Calculated properties

A surface Ru atom (bonded to H, 6 Al and 4 Ru; level with the adsorbate-free surface's top heavy atom; one of 2 alike) beside intact adsorbed Al(NMe2)3 on bare RuAl(110) (coverage 1.00 per nm²) was studied in RPBE ΔSCF on r²SCAN+rVV10 geometries (remark: its lab check passed, but had no case like this; its calibration, in a metal, may not carry over), where its core-level Ru 3d5/2 binding energy (from the Fermi level, calibrated to one measured line) equals 278.63 eV.
A surface Ru atom (bonded to 9 Ru, and to S of the adsorbate; 0.1 Å above the adsorbate-free surface's top heavy atom; one of 2 alike) beside intact adsorbed EtSH on bare Ru(0001) (coverage 0.99 per nm²) was studied in r²SCAN ΔSCF on r²SCAN+rVV10 geometries (remark: its lab check passed, but had no case like this; at best metastable, as a reacted form is lower), where its core-level Ru 3d5/2 binding energy (from the Fermi level, calibrated to one measured line) equals 279.76 eV, its core-level Ru 3d5/2 binding-energy shift (relative to the substrate's own line) equals -0.24 eV, its initial-state part of the Ru 3d5/2 shift (relative to the substrate's own line) equals -0.23 eV and its final-state (screening) part of the Ru 3d5/2 shift (relative to the substrate's own line) equals -0.01 eV.